Simulation summary

iron-doped ZrO2 in the polar Pca2_1 phase, Fe on 6.25% of cation sites with compensating V_O on 1.56% of O sites, stress-free, one quasi-random Zr30Fe2O63 cell, uniform polarization reversal through the tetragonal structure
functional: r²SCAN+rVV10
remark: not checked against measurements
energy barrier to polarisation reversal, ΔEb: 34.3 meV per formula unit
relative energy of the reversed state (initial state = 0, dopants not redistributed): 24.6 meV per formula unit
½ΔP on switching, c-axis component: 47.2 μC/cm2

O interstitial in amorphous In-Ga-O (In:Ga = 3:1), at a site where it rests at charge 0 as a peroxide ion, with O bonded to Ga at 1.90 Å, In at 2.24 Å, In at 2.45 Å, and O bonded to In at 2.18 Å, In at 2.28 Å
functional: DFT-r2SCAN
remark: a learned potential made the glass; not checked against measurements, and a related check on crystals missed; one site in one model
transition level (0/2-) above Ev: 0.80 eV

reaction Ni(dmap)2* + H* → Ni(dmap)* + Hdmap* on Al/Ni-terminated NiAl(110), Hdmap: 1-dimethylamino-2-propanol, dmap: 1-dimethylamino-2-propoxide
functional: harmonic transition-state theory on RPBE//rev-vdW-DF2
remark: a lower path, on which other bonds change too, may exist; only an estimate, as no saddle converged
base-10 logarithm of the per-site forward rate constant in s⁻¹ at 200 °C and unit coverages: 8.9
base-10 logarithm of the per-site forward rate constant in s⁻¹ at 300 °C and unit coverages: 9.8
base-10 logarithm of the per-site forward rate constant in s⁻¹ at 400 °C and unit coverages: 10.4
log10 of the reverse rate coefficient in s⁻¹ per surface site at 300 °C, for unit coverages of the reacting species: 1.5

F_O defect in amorphous InGaZnO4 with a low mass density of 4.75 g cm⁻³, at an O site originally bonded to In at 2.11 Å, In at 2.14 Å, In at 2.26 Å, Fermi level at the conduction band minimum, against ½F2 and ½O2
functional: HSE06 (relaxed in HSE06)
remark: a learned potential made the glass; not checked against measurements; one site in one model
defect formation energy, q = +1: -1.14 eV
defect formation energy, q = -1: -0.77 eV

α-cristobalite SiO2(101) with OSiMe3 and OH coverages of 2.4 and 2.4 nm⁻², Cl atom (bonded to Ta; Cl-Ta 2.26 Å) of intact adsorbed TaCl5, coverage 0.61 per nm²
functional: r²SCAN on r²SCAN+rVV10 geometries
remark: one of several forms of this termination
Cl Bader charge (ground state): -0.48 e
Bader charge of Cl with the core hole (hole charge included): 0.12 e
ΔN_Bader of the adsorbate (core-hole state minus ground state, overestimates charge transfer): 0.13

4H-silicon carbide, Ag_{i}, net spin 1 μB at charge 0 and 0 μB at charge -1, in a metastable form at charge -1
functional: DD-r²SCAN
remark: one charge is never the lowest (negative U)
acceptor level (0/-) above Ev: 2.76 eV
acceptor level (0/-) below Ec: 0.74 eV

a single Cu adatom on two layers of pseudomorphic Zn on Cu(111)
functional: transition-state theory on PBEsol with r²SCAN+rVV10's prefactor
remark: not checked against measurements; the adatom is metastable, as it's lower once it enters or rearranges the surface; the added element's arrangement is assumed; only a scale, as the barrier is under 3 kT
adatom hop rate per path along the easy diffusion direction at 25 °C: 5.2e+11 s⁻¹
adatom hop rate per path along the easy diffusion direction at 100 °C: 7.1e+11 s⁻¹
adatom hop rate per path along the easy diffusion direction at 250 °C: 1e+12 s⁻¹
adatom hop rate per path along the easy diffusion direction at 400 °C: 1.2e+12 s⁻¹

bare, unpassivated (100) MgO, surface Mg atom (bonded to 5 O, and to Cl of the adsorbate; 0.1 Å above the adsorbate-free surface's top heavy atom; one of 3 alike) beside intact adsorbed BCl3, coverage 0.71 per nm²
functional: HSE06 ΔSCF on r²SCAN+rVV10 geometries
remark: its lab check passed, but had no case like this; its calibration, in a metal, may not carry over; a bond of the surface opens
Mg 2p3/2 binding energy (referenced to the vacuum level of the adsorbate-free surface, calibrated to one measured line): 54.12 eV

barium-doped HfO2 in the polar Pca2_1 phase, Ba on 3.12% of cation sites with compensating V_O on 1.56% of O sites, (111) film at -1% biaxial strain, one quasi-random Hf31BaO63 cell, uniform polarization reversal with oxygen crossing the cation planes, through Pbcm
functional: r²SCAN+rVV10
cell volume per cation at the saddle point: 32.62 Å³
computed band gap (at the transition state): 4.1 eV

near-interface V_O at the 4H-SiC(0001)/Al2O3 interface, 3.1 Å into the amorphous Al2O3 from interface 2, the C face, (000-1), of 4H-SiC against Al2O3, at a site bonded to 3 Al
functional: TASK
remark: one site in one model; shallow levels aren't counted; a nearby site is lower; a lower state of another sort isn't counted; a lower structure may be missing
thermodynamically stable charge state with EF at the 4H-SiC valence band maximum: 2 e
equilibrium charge state at EF = EC in 4H-SiC: 0.00 e

F_O defect in a-In-Ga-O (In/Ga = 1/1), at an O site originally bonded to Ga at 1.88 Å, Ga at 1.90 Å, In at 2.18 Å, Fermi level at the conduction band minimum, against ½F2 and ½O2
functional: DFT-r2SCAN
remark: a learned potential made the glass; not checked against measurements; one site in one model; may include the glass's own relaxation
defect formation energy, q = +1: -0.48 eV
defect formation energy, q = -1: 1.03 eV

slab model of the tetragonal Hf0.5Zr0.5O2 (001) surface (P42/nmc, free-standing, 6 cation layers), indexed on a 3.6 × 3.6 × 5.2 Å cell, Hf and Zr in alternate planes, with 1 × (O replaced by 2 Cl) on each face per 26 Å² cell
functional: HSE06 on r²SCAN+rVV10 geometries
remark: not checked against measurements; the film left that phase as it relaxed, and what it became depends on the search; the k-mesh can miss a band edge
VBM depth below the mean vacuum level of the two faces: 8.97 eV
electron affinity referenced to the mean vacuum level of the two surfaces: 3.84 eV
computed band gap (counting any surface states): 5.1 eV

HfO2 (P21/c), baddeleyite structure, axes a < b < c, β = 100°, in shear on (011) along [-100], other stresses relaxed
functional: DFT-PBEsol
remark: the same calculation in r2SCAN missed its lab check; the functionals may not fail in the same way
theoretical shear strength at the first true-stress peak: 16.8 GPa

interstitial O in amorphous Ga-Zn oxide (Ga:Zn = 1:1), at a site where it rests at charge 0 as a peroxide ion, with O bonded to Zn at 1.96 Å, Zn at 1.98 Å, and O bonded to Ga at 1.91 Å, Zn at 2.17 Å, Fermi level at the conduction band minimum, against ½O2
functional: DFT-r2SCAN
remark: a learned potential made the glass; not checked against measurements, and a related check on crystals missed; one site in one model
defect formation energy, q = 0: 0.75 eV
defect formation energy, q = -2: -1.43 eV

alpha-germanium monotelluride, Cr_{i}
functional: r²SCAN+rVV10
dNN(Cr–Te) at q = +2: 2.72 Å
dNN(Cr–Ge) at q = +1: 2.73 Å
dNN(Cr–Ge) at q = 0: 2.70 Å

single Ag atom on freestanding 1H-WSe2 monolayer with two adjacent Se column vacancies (four Se atoms missing)
functional: RPBE on r²SCAN+rVV10 geometries
remark: the same calculation in r2SCAN+rVV10 missed its lab check
binding energy at the global-minimum site with respect to the free atom, positive if bound: 1.48 eV
saddle-point energy for permeation relative to the free atom: 1.00 eV
most favorable site energy, adatom on the perfect sheet as reference: -1.41 eV
energy at the through-sheet saddle point with respect to an adatom on the defect-free sheet: 1.07 eV

gas-phase dissociative ionization e⁻ + GaMe2(CH2tBu) → GaMe(CH2tBu)⁺ + CH3 + 2 e⁻
functional: ωB97M-V//ωB97X-D3(BJ)
remark: not checked against measurements
thermodynamic threshold energy at 0 K: 8.81 eV

one Ir atom on free-standing monolayer 1H-MoTe2 with O in place of one Te of the upper face
functional: rev-vdW-DF2 on r²SCAN+rVV10 geometries
remark: not checked against measurements; may not be converged
trans-sheet penetration energy barrier measured from the deepest adsorption or binding site: 1.48 eV

gaseous TeF4, name: tellurium tetrafluoride
functional: PBE0-D3(BJ)//ωB97X-D3(BJ)
remark: not checked against measurements
vertical ionisation energy (VIE): 12.57 eV
adiabatic ionisation energy: 12.06 eV
vertical electron affinity (VEA): 0.91 eV
E(neutral) − E(anion) at the anion's equilibrium geometry: 4.19 eV

bare Mo(110) surface, O atom (bonded to C, and to 2 Mo of the surface; one of 2 alike) of intact adsorbed CO2, coverage 0.89 per nm²
functional: r²SCAN on r²SCAN+rVV10 geometries
remark: at best metastable, as a reacted form is lower
O Bader charge (ground state): -1.16 e
Bader charge of O with the core hole (hole charge included): -0.76 e
ΔN_Bader of the adsorbate (core-hole state minus ground state, overestimates charge transfer): 0.74

β-Si3N4(0001) (6.0 NH2/nm², 6.0 NH/nm²), C atom (in C12H27HfO3; bonded to 3 H and C; one of 9 alike) of the adsorbed product of the step N-H* + Hf(OtBu)4 → N-Hf(OtBu)3* + tBuOH, coverage 0.67 per nm²
functional: r²SCAN ΔSCF on r²SCAN+rVV10 geometries
remark: not checked against measurements; the product may have lower forms
core-level C 1s binding-energy shift (relative to C bonded to 3 H and C in gaseous Hf(OtBu)4): -1.09 eV
initial-state part of the C 1s shift (relative to C bonded to 3 H and C in gaseous Hf(OtBu)4): -0.30 eV
final-state (screening) part of the C 1s shift (relative to C bonded to 3 H and C in gaseous Hf(OtBu)4): -0.79 eV

gaseous SnMe(NH2)3, name: triamido(methyl)tin
functional: ωB97X-D3(BJ)
d(Sn–C): 2.121 Å
distance between the central Sn atom and a coordinating N atom: 2.013 Å
minimum C-Sn-N angle: 108 deg
largest ∠C–Sn–N: 120 deg
smallest N–Sn–N bond angle: 101 deg
maximum N-Sn-N angle: 119 deg

reaction CCHO* + O* → CCO* + OH* on the Ru(10-15) surface
functional: r²SCAN+rVV10//rev-vdW-DF2
remark: the same calculation in rev-vdW-DF2 missed its lab check
reaction barrier referenced to the separately adsorbed reactants: 2.30 eV

P42/mnm SnO2 with [Bi_Sn] = 1.7×10²¹ cm⁻³ (6.25% of Sn sites), periodic array of neutral dopants, at the undoped r2SCAN lattice, no spin-orbit coupling
functional: DFT-r2SCAN
remark: not checked against measurements; its carriers are neither clearly free nor bound
net magnetic moment per dopant: 0.77 μ_B
Bi magnetic moment: 0.21 μ_B
magnetization on the sites adjacent to Bi: 0.47 μ_B